With r2SCAN + transition-state theory, we obtain for a single H substituting for one O in amorphous Ga–Zn oxide of composition Ga:Zn = 1:5 (mean over sites) (remark: a learned potential made the glass; not checked against measurements) a log10 of the lowest-barrier hop's rate per second (charge +1, H moves among the metals, at 250 °C) of 0.2. Calculations on an O vacancy holding one H in amorphous Ga-Sn-Zn oxide (Ga:Sn:Zn = 1:2:4) (mean over sites) with HISS + transition-state theory with r2SCAN prefactors (remark: a learned potential made the glass; not checked against measurements) yield a log10 of the lowest-barrier hop's rate per second (charge +1, H moves among the metals, at 100 °C) of -8.8, a log10 of the lowest-barrier hop's rate per second (charge +1, H moves among the metals, at 250 °C) of -2.5 and a log10 of the lowest-barrier hop's rate per second (charge +1, H moves among the metals, at 400 °C) of 1.0. With HSE06 (relaxed in HSE06) + transition-state theory with r2SCAN prefactors, we obtain for H_i defect in amorphous Sn-Zn oxide, cation ratio Sn:Zn = 1:2 (mean over sites) (remark: a learned potential made the glass; not checked against measurements; only 6 of 18 sites gave a value; in r2SCAN it would probably ionise first at some sites) a log10 of the lowest-barrier hop's rate per second (charge -1, from H on metal to a hydroxyl, at 100 °C) of 3.1, a log10 of the lowest-barrier hop's rate per second (charge -1, from H on metal to a hydroxyl, at 250 °C) of 6.1 and a log10 of the lowest-barrier hop's rate per second (charge -1, from H on metal to a hydroxyl, at 400 °C) of 7.7. With HSE06 + transition-state theory with r2SCAN prefactors, we obtain for a single H substituting for one O in amorphous In–W oxide of composition In:W = 5:1 (mean over sites) (remark: a learned potential made the glass; not checked against measurements; in r2SCAN it would probably ionise first at some sites) a log10 of the lowest-barrier hop's rate per second (charge +1, H moves among the metals, at 100 °C) of -3.5, a log10 of the lowest-barrier hop's rate per second (charge +1, H moves among the metals, at 250 °C) of 1.4 and a log10 of the lowest-barrier hop's rate per second (charge +1, H moves among the metals, at 400 °C) of 4.1. Calculations on interstitial N2 in low-density a-InGaZnO4 (5.53 g/cm³) (mean over sites beside voids) with HSE06 + transition-state theory with r2SCAN prefactors (remark: a learned potential made the glass; not checked against measurements; a lower hop is often missed; one hop doesn't show how mobile it is) yield a log10 of the lowest-barrier hop's rate per second (charge 0, N2 moves to another place, at 100 °C) of -13.9, a log10 of the lowest-barrier hop's rate per second (charge 0, N2 moves to another place, at 250 °C) of -6.7 and a log10 of the lowest-barrier hop's rate per second (charge 0, N2 moves to another place, at 400 °C) of -2.8. With r2SCAN + transition-state theory, we obtain for H_i defect in amorphous In-Ti oxide, cation ratio In:Ti = 5:1 (mean over sites) (remark: a learned potential made the glass; not checked against measurements; only 5 of 18 sites gave a value) a log10 of the lowest-barrier hop's rate per second (charge -1, from H on metal to a hydroxyl, at 100 °C) of 3.5, a log10 of the lowest-barrier hop's rate per second (charge -1, from H on metal to a hydroxyl, at 250 °C) of 6.3 and a log10 of the lowest-barrier hop's rate per second (charge -1, from H on metal to a hydroxyl, at 400 °C) of 7.9. Calculations on H_i defect in amorphous In-Sn oxide, cation ratio In:Sn = 9:1 (mean over sites) with DD-PBE0 + transition-state theory with r2SCAN prefactors (remark: a learned potential made the glass; not checked against measurements; in r2SCAN it would probably ionise first at some sites; a larger cell would probably lower r2SCAN's barrier at some sites) yield a log10 of the lowest-barrier hop's rate per second (charge -1, H moves among the metals, at 100 °C) of 2.9, a log10 of the lowest-barrier hop's rate per second (charge -1, H moves among the metals, at 250 °C) of 5.7 and a log10 of the lowest-barrier hop's rate per second (charge -1, H moves among the metals, at 400 °C) of 7.3. Calculations on a single H substituting for one O in amorphous In–Ta oxide of composition In:Ta = 5:1 (mean over sites) with DD-PBE0 + transition-state theory with r2SCAN prefactors (remark: a learned potential made the glass; not checked against measurements; in r2SCAN it would probably ionise first at some sites) yield a log10 of the lowest-barrier hop's rate per second (charge +1, from H on metal to a hydroxyl, at 100 °C) of -2.3, a log10 of the lowest-barrier hop's rate per second (charge +1, from H on metal to a hydroxyl, at 250 °C) of 2.1 and a log10 of the lowest-barrier hop's rate per second (charge +1, from H on metal to a hydroxyl, at 400 °C) of 4.6. Calculations on H_i defect in amorphous In-Ge oxide, cation ratio In:Ge = 5:1 (mean over sites) with r2SCAN + transition-state theory (remark: a learned potential made the glass; not checked against measurements; leaves out hops that are too fast for the theory, which lowers the mean) yield a log10 of the lowest-barrier hop's rate per second (charge +1, the proton moves to another O, at 400 °C) of 9.0. With HSE06 (relaxed in HSE06) + transition-state theory with r2SCAN prefactors, we obtain for H_i defect in amorphous Sn-Zn oxide, cation ratio Sn:Zn = 2:1 (mean over sites) (remark: a learned potential made the glass; not checked against measurements) a log10 of the lowest-barrier hop's rate per second (charge +1, the proton moves to another O, at 100 °C) of 5.7, a log10 of the lowest-barrier hop's rate per second (charge +1, the proton moves to another O, at 250 °C) of 7.8 and a log10 of the lowest-barrier hop's rate per second (charge +1, the proton moves to another O, at 400 °C) of 9.0. With HSE06 + transition-state theory with r2SCAN prefactors, we obtain for Cl on O's site in amorphous In2O3 (mean over sites) (remark: a learned potential made the glass; not checked against measurements; a lower hop is often missed; one hop doesn't show how mobile it is) a log10 of the lowest-barrier hop's rate per second (charge +1, Cl moves to another place, at 100 °C) of -1.4, a log10 of the lowest-barrier hop's rate per second (charge +1, Cl moves to another place, at 250 °C) of 2.9 and a log10 of the lowest-barrier hop's rate per second (charge +1, Cl moves to another place, at 400 °C) of 5.2. Calculations on interstitial oxygen in amorphous indium gallium zinc oxide (In:Ga:Zn = 2:1:2) (mean over sites) with HSE06 + transition-state theory with r2SCAN prefactors (remark: a learned potential made the glass; not checked against measurements; it may sooner change its charge at some sites; a lower hop is often missed) yield a log10 of the lowest-barrier hop's rate per second (charge -2, the spare oxide ion moves on, at 100 °C) of 4.7, a log10 of the lowest-barrier hop's rate per second (charge -2, the spare oxide ion moves on, at 250 °C) of 7.0 and a log10 of the lowest-barrier hop's rate per second (charge -2, the spare oxide ion moves on, at 400 °C) of 8.2. With HISS + transition-state theory with r2SCAN prefactors, we obtain for Cl_i defect in amorphous In-Zn oxide, cation ratio In:Zn = 5:1 (mean over sites) (remark: a learned potential made the glass; not checked against measurements; a lower hop is often missed; one hop doesn't show how mobile it is) a log10 of the lowest-barrier hop's rate per second (charge -1, Cl moves to another place, at 100 °C) of -5.6, a log10 of the lowest-barrier hop's rate per second (charge -1, Cl moves to another place, at 250 °C) of -0.3 and a log10 of the lowest-barrier hop's rate per second (charge -1, Cl moves to another place, at 400 °C) of 2.6. With HSE06 + transition-state theory with r2SCAN prefactors, we obtain for (N2)_i in a-InZnO (In:Zn = 1:1) (mean over sites beside voids) (remark: a learned potential made the glass; not checked against measurements; a lower hop is often missed; one hop doesn't show how mobile it is) a log10 of the lowest-barrier hop's rate per second (charge 0, N2 moves to another place, at 100 °C) of -8.6, a log10 of the lowest-barrier hop's rate per second (charge 0, N2 moves to another place, at 250 °C) of -2.4 and a log10 of the lowest-barrier hop's rate per second (charge 0, N2 moves to another place, at 400 °C) of 1.0. Calculations on interstitial chlorine in amorphous indium gallium zinc oxide (In:Ga:Zn = 5:1:6) (mean over sites) with HISS + transition-state theory with r2SCAN prefactors (remark: a learned potential made the glass; not checked against measurements; a lower hop is often missed; one hop doesn't show how mobile it is) yield a log10 of the lowest-barrier hop's rate per second (charge -1, Cl moves to another place, at 100 °C) of -8.6, a log10 of the lowest-barrier hop's rate per second (charge -1, Cl moves to another place, at 250 °C) of -2.4 and a log10 of the lowest-barrier hop's rate per second (charge -1, Cl moves to another place, at 400 °C) of 1.1. With DD-PBE0 + transition-state theory with r2SCAN prefactors, we obtain for an O vacancy in amorphous In-Ga oxide (In:Ga = 3:1) (mean over sites) (remark: a learned potential made the glass; not checked against measurements; leaves out hops that are too fast for the theory, which lowers the mean) a log10 of the lowest-barrier hop's rate per second (charge +2, the vacancy moves, at 100 °C) of 5.8.